wurtzite BeO with Zn on 16.7% of the cation sites, stress-free, one quasi-random Be40Zn8O48 cell, single domain
functional: r2SCAN+rVV10
remark: not checked against measurements
elastic stiffness constant C<sub>11</sub>: 385 GPa
elastic stiffness constant C<sub>12</sub>: 135 GPa
elastic stiffness constant C<sub>13</sub>: 107 GPa
elastic stiffness constant C<sub>33</sub>: 415 GPa
elastic stiffness constant C<sub>44</sub>: 114 GPa

wurtzite-type AlN with lanthanum substituted on 33.3% of the cation sites, film orientation (0001), +1% biaxial strain, single quasi-random Al<sub>32</sub>La<sub>16</sub>N<sub>48</sub> supercell, mono-domain
functional: PBEsol
remark: not checked against measurements
elastic stiffness constant C<sub>11</sub>: 182 GPa
elastic stiffness constant C<sub>12</sub>: 102 GPa
elastic stiffness constant C<sub>13</sub>: 99 GPa
elastic stiffness constant C<sub>33</sub>: 217 GPa
elastic stiffness constant C<sub>44</sub>: 43 GPa

wurtzite GaN with 33.3% Ca and 16.7% Nb on the cation sublattice, zero external stress, random alloy modelled by one Ga<sub>24</sub>Ca<sub>16</sub>Nb<sub>8</sub>N<sub>48</sub> SQS, no domain walls
functional: LDA
remark: not checked against measurements
elastic stiffness constant C<sub>11</sub>: 190 GPa
elastic stiffness constant C<sub>12</sub>: 107 GPa
elastic stiffness constant C<sub>13</sub>: 93 GPa
elastic stiffness constant C<sub>33</sub>: 129 GPa
elastic stiffness constant C<sub>44</sub>: 52 GPa

wurtzite-type AlN with lutetium substituted on 8.33% of the cation sites, film orientation (0001), 0% biaxial strain, single quasi-random Al<sub>44</sub>Lu<sub>4</sub>N<sub>48</sub> supercell, mono-domain
functional: PBEsol
remark: not checked against measurements
elastic stiffness constant C<sub>11</sub>: 342 GPa
elastic stiffness constant C<sub>12</sub>: 137 GPa
elastic stiffness constant C<sub>13</sub>: 116 GPa
elastic stiffness constant C<sub>33</sub>: 303 GPa
elastic stiffness constant C<sub>44</sub>: 103 GPa

Ti-substituted wurtzite Al<sub>0.75</sub>Sc<sub>0.25</sub>N (cation-site fraction 12.5%) with compensating cation vacancies (cation-site fraction 4.17%), zero external stress, random alloy modelled by one Al<sub>28</sub>Sc<sub>12</sub>Ti<sub>6</sub>N<sub>48</sub> SQS, no domain walls
functional: HSE06
remark: not checked against measurements
elastic stiffness constant C<sub>11</sub>: 299 GPa
elastic stiffness constant C<sub>12</sub>: 160 GPa
elastic stiffness constant C<sub>13</sub>: 128 GPa
elastic stiffness constant C<sub>33</sub>: 149 GPa
elastic stiffness constant C<sub>44</sub>: 116 GPa

wurtzite-type Al<sub>0.67</sub>Sc<sub>0.33</sub>N with yttrium substituted on 8.33% of the cation sites, film orientation (0001), -1% biaxial strain, single quasi-random Al<sub>28</sub>Sc<sub>16</sub>Y<sub>4</sub>N<sub>48</sub> supercell, mono-domain
functional: r2SCAN+rVV10
remark: not checked against measurements
elastic stiffness constant C<sub>11</sub>: 282 GPa
elastic stiffness constant C<sub>12</sub>: 153 GPa
elastic stiffness constant C<sub>13</sub>: 133 GPa
elastic stiffness constant C<sub>33</sub>: 216 GPa
elastic stiffness constant C<sub>44</sub>: 88 GPa

wurtzite AlN with 8.33% Ca and 8.33% Sn on the cation sublattice, zero external stress, random alloy modelled by one Al<sub>40</sub>Ca<sub>4</sub>Sn<sub>4</sub>N<sub>48</sub> SQS, no domain walls
functional: LDA
remark: not checked against measurements
elastic stiffness constant C<sub>11</sub>: 331 GPa
elastic stiffness constant C<sub>12</sub>: 133 GPa
elastic stiffness constant C<sub>13</sub>: 115 GPa
elastic stiffness constant C<sub>33</sub>: 306 GPa
elastic stiffness constant C<sub>44</sub>: 94 GPa

Nd-substituted polar orthorhombic Hf<sub>0.5</sub>Zr<sub>0.5</sub>O<sub>2</sub> with Nd on 12.5% of cation sites and 3.12% of the O sites vacant to compensate it, stress-free, one Hf<sub>14</sub>Zr<sub>14</sub>Nd<sub>4</sub>O<sub>62</sub> SQS, monodomain, 1 = long axis, 3 = polarization direction with fluorite as the nonpolar reference
functional: r2SCAN+rVV10
remark: not checked against measurements
elastic stiffness constant C<sub>11</sub>: 317 GPa
elastic stiffness constant C<sub>22</sub>: 361 GPa
elastic stiffness constant C<sub>33</sub>: 363 GPa
elastic stiffness constant C<sub>23</sub>: 130 GPa
elastic stiffness constant C<sub>13</sub>: 114 GPa
elastic stiffness constant C<sub>12</sub>: 141 GPa

Ca-substituted polar orthorhombic Hf<sub>0.5</sub>Zr<sub>0.5</sub>O<sub>2</sub> with Ca on 6.25% of cation sites and 3.12% of the O sites vacant to compensate it, stress-free, one Hf<sub>15</sub>Zr<sub>15</sub>Ca<sub>2</sub>O<sub>62</sub> SQS, monodomain, 1 = long axis, 3 = polarization direction with fluorite as the nonpolar reference
functional: HSE06
remark: not checked against measurements
elastic stiffness constant C<sub>11</sub>: 337 GPa
elastic stiffness constant C<sub>22</sub>: 379 GPa
elastic stiffness constant C<sub>33</sub>: 385 GPa
elastic stiffness constant C<sub>23</sub>: 127 GPa
elastic stiffness constant C<sub>13</sub>: 105 GPa
elastic stiffness constant C<sub>12</sub>: 133 GPa

polar orthorhombic (Pca21) HfO2 with Ce on 37.5% of the cation sites, stress-free, one quasi-random Hf20Ce12O64 cell, single domain, axis 1 the long one and 3 along the polarization as counted from fluorite
functional: r2SCAN+rVV10
remark: not checked against measurements; the polar phase is strongly distorted
elastic stiffness constant C<sub>11</sub>: 271 GPa
elastic stiffness constant C<sub>22</sub>: 372 GPa
elastic stiffness constant C<sub>33</sub>: 390 GPa
elastic stiffness constant C<sub>23</sub>: 139 GPa
elastic stiffness constant C<sub>13</sub>: 102 GPa
elastic stiffness constant C<sub>12</sub>: 103 GPa

wurtzite Al0.67Sc0.33N with Ga on 16.7% of the cation sites, (0001) film at -2% biaxial strain, one quasi-random Al24Sc16Ga8N48 cell, single domain
functional: r²SCAN
remark: not checked against measurements
elastic stiffness constant C<sub>11</sub>: 323 GPa
elastic stiffness constant C<sub>12</sub>: 160 GPa
elastic stiffness constant C<sub>13</sub>: 133 GPa
elastic stiffness constant C<sub>33</sub>: 273 GPa
elastic stiffness constant C<sub>44</sub>: 82 GPa

wurtzite AlN with Ca on 4.17% of the cation sites and Ta on 2.08% of the cation sites, stress-free, one quasi-random Al45Ca2TaN48 cell, single domain
functional: r2SCAN+rVV10
remark: not checked against measurements
elastic stiffness constant C<sub>11</sub>: 373 GPa
elastic stiffness constant C<sub>12</sub>: 138 GPa
elastic stiffness constant C<sub>13</sub>: 113 GPa
elastic stiffness constant C<sub>33</sub>: 339 GPa
elastic stiffness constant C<sub>44</sub>: 112 GPa